Calculations on neutral N at an interstitial site in Zr2Ta4C5Si (No. 6) (24-site supercell, all Δμ = 0 relative to the elemental phases) with r2SCAN meta-GGA yield a ΔEf of 0.24 eV.

Calculations on a neutral Hf-on-Nb antisite defect in HfTa2NbN4 (No. 156) (32-site supercell, all Δμ = 0 relative to the elemental phases) with r2SCAN meta-GGA (remark: doubtful) yield a ΔEf of -1.17 eV.

With HSE06 hybrid DFT, we obtain for a neutral vacant S site in UAsS (No. 139) (30-site supercell, all Δμ = 0 relative to the elemental phases) (remark: doubtful: it includes the strain energy of another functional's geometry) a ΔEf of 3.58 eV.

With HSE06 hybrid DFT, we obtain for a neutral C vacancy (next to 6 Nb) in Nb5WC2N4 (P3m1) (48-atom cell, from the pure elements) (remark: doubtful: it includes the strain energy of another functional's geometry) a ΔEf of 1.92 eV.

With vdW-DF3-opt2, we obtain for a neutral Zn-on-Al antisite defect in Ca5Zn2Al (No. 69) (32-site supercell, all Δμ = 0 relative to the elemental phases) (remark: doubtful: it includes the strain energy of another functional's geometry) a ΔEf of 0.14 eV.

Calculations on a neutral Te vacancy (site 2 of 2) in La4AsTe3 (R-3m) (32-atom cell, from the pure elements) with PET-OMAD-S (machine-learned potential) yield a ΔEf of 2.94 eV.

With r2SCAN meta-GGA, we obtain for a neutral Sc-on-Mn antisite defect in ScMnFe2C (No. 123) (40-site supercell, all Δμ = 0 relative to the elemental phases) (remark: doubtful: it includes the strain energy of another functional's geometry) a ΔEf of 1.49 eV.

Calculations on a neutral vacant Fe site (9-fold site) in Fe6Ga2B (No. 157) (27-site supercell, all Δμ = 0 relative to the elemental phases) with BEEF-vdW (remark: doubtful: it includes the strain energy of another functional's geometry) yield a ΔEf of 1.20 eV.

Calculations on a neutral vacant Zn site (next to 2 S and 2 Te) in Zn3S2Te (No. 44) (30-site supercell, all Δμ = 0 relative to the elemental phases) with PET-OMat-S (machine-learned potential) yield a ΔEf of 2.09 eV.

Calculations on a neutral Al vacancy in GaAlS3 (Pnma) (40-atom cell, from the pure elements) with DFT (PBEsol) (remark: doubtful: the cell, or its vacuum, may be too small for this result) yield a ΔEf of 4.72 eV.

Calculations on a neutral vacant Sc site in ScZnGaAl (No. 47) (32-site supercell, all Δμ = 0 relative to the elemental phases) with DFT (PBEsol) yield a ΔEf of 2.83 eV.

Calculations on neutral B at an interstitial site in IrRh (No. 123) (32-atom simulation cell, Ir-rich chemical potentials) with OFR2 (remark: doubtful: it includes the strain energy of another functional's geometry) yield a ΔEf of 0.19 eV.

With MACE-MPA-0 (machine-learned potential), we obtain for a neutral Y-on-Pd antisite defect (site 4 of 4) in Y2TaPd9 (No. 123) (24-site supercell, all Δμ = 0 relative to the elemental phases) a ΔEf of 1.51 eV.

With PET-OMat-S (machine-learned potential), we obtain for a neutral Sc-on-Ti antisite in ScCoTiSi2 (C2/m) (30-atom cell, from the pure elements) a ΔEf of -0.15 eV.

With MACE-MPA-0 (machine-learned potential), we obtain for a neutral vacant Mo site (next to 6 Mo and 6 Pt) in Mo5Pt4 (No. 139) (27-atom simulation cell, Mo-rich chemical potentials) a ΔEf of 1.95 eV.

Calculations on a neutral Mo interstitial in TaMoS2Te2 (Pm) (24-atom cell, from the pure elements) with OFR2 (remark: doubtful: it includes the strain energy of another functional's geometry) yield a ΔEf of 1.29 eV.

With MACE-MPA-0 (machine-learned potential), we obtain for a neutral vacant Sn site (site 4 of 4) in SiSn (No. 156) (32-atom simulation cell, Sn-rich chemical potentials) a ΔEf of 2.21 eV.

Calculations on a neutral Ca interstitial in CaRuO4 (I41) (24-atom cell, from the pure elements) with DFT (PBEsol) (remark: doubtful) yield a ΔEf of -3.39 eV.

With r2SCAN meta-GGA, we obtain for a neutral vacant Si site (5-fold site) in BaFeSi3 (No. 107) (25-site supercell, all Δμ = 0 relative to the elemental phases) a ΔEf of -1.32 eV.

Calculations on a neutral vacant Rh site (next to 2 Al and 10 Rh) in Rh7Al (No. 225) (32-atom simulation cell, Al-rich chemical potentials) with DFT (PBEsol) yield a ΔEf of 1.82 eV.

With MACE-MPA-0 (machine-learned potential), we obtain for a neutral Ru vacancy (site 1 of 3) in Ru3CuAl4 (P4/mmm) (32-atom cell, from the pure elements) a ΔEf of 1.28 eV.

Calculations on a neutral vacant Cd site (site 4 of 4) in Cd4ZnTe5 (No. 8) (30-site supercell, all Δμ = 0 relative to the elemental phases) with vdW-DF (remark: doubtful: it includes the strain energy of another functional's geometry) yield a ΔEf of 1.57 eV.

With r²SCAN+rVV10, we obtain for a neutral Sc-on-Zr antisite defect in Sc4ZrCu (No. 123) (24-site supercell, all Δμ = 0 relative to the elemental phases) a ΔEf of 0.12 eV.

With HSE06 hybrid DFT, we obtain for a neutral vacant Au site (next to 6 Au, 3 In and 5 Sc) in Sc2Au3In (No. 164) (36-site supercell, all Δμ = 0 relative to the elemental phases) (remark: doubtful: it includes the strain energy of another functional's geometry) a ΔEf of 1.39 eV.